DFT results

At the HSE06 ΔSCF level, an N atom (bonded to 4 Ga at 1.95 to 2.00 Å; 1.6 Å into the GaN from the interface) in a stack of Si₃N₄ on (11̄00) GaN (remark: atoms' shifts narrowly missed their lab check; one small model of the interface) shows a N 1s core-level shift with respect to the mean binding energy in the GaN interior of -0.05 eV.
At the r2SCAN ΔSCF level, C on Si's site next to P on Si's site in β-Si3N4 [P63/m] (charge -1, atom: N with 1 P at 1.54 Å and 1 Si at 1.66 Å, 1.5 Å from the defect) (remark: such values missed their lab check) shows a N 1s XPS chemical shift vs. the equivalent site in the defect-free crystal of -1.71 eV, a N 1s core-level binding energy shift relative to the average over N sites in the perfect crystal of -1.61 eV, an initial-state contribution to the N 1s core-level shift relative to the same site in the perfect crystal of -1.69 eV and a ΔE_B(N 1s) due to final-state effects (vs. the same site in the pristine host) of -0.02 eV.
At the r2SCAN ΔSCF on r2SCAN+rVV10 geometries level, an N atom (bonded to 2 H and C) of intact adsorbed aniline on clean (100) facet of the cubic polymorph of TaN (distorted structure) (areal coverage of 0.65 per square nanometer) (remark: not checked against measurements; the thin slab distorts; the surface is metastable, as it has a lower form; the slab is probably too thin, so it may be 0.4 eV off) shows a core-level N 1s binding-energy shift (relative to N bonded to 2 H and C in gaseous aniline, after adding the adsorbate-free surface's work function) of -1.68 eV, an initial-state part of the N 1s shift (relative to N bonded to 2 H and C in gaseous aniline, after adding the adsorbate-free surface's work function) of 0.78 eV and a final-state (screening) part of the N 1s shift (relative to N bonded to 2 H and C in gaseous aniline, after adding the adsorbate-free surface's work function) of -2.46 eV.
According to r2SCAN ΔSCF on r2SCAN+rVV10 geometries, an N atom (in C6H18HfN3; bonded to 2 C and Hf; one of 3 alike) of the adsorbed product of the step O-H* + HfCp(NMe2)3 → O-Hf(NMe2)3* + CpH on OH-terminated α-cristobalite SiO₂(101) bearing 4.9 single Si–OH groups per square nanometer (areal coverage of 0.61 per square nanometer) (remark: not checked against measurements; the product may have lower forms) has a shift in N 1s core-electron binding energy (CEBE) from N coordinated to 2 C and one Hf in an isolated HfCp(NMe2)3 molecule of 0.14 eV, an initial-state shift ΔE_init(N 1s) relative to N bonded to 2 C and Hf in a free CpHf(NMe2)3 molecule of 0.54 eV and a ΔBE_final(N 1s) (screening term, vs N bonded to 2 C and Hf in gas-phase HfCp(NMe2)3) of -0.40 eV.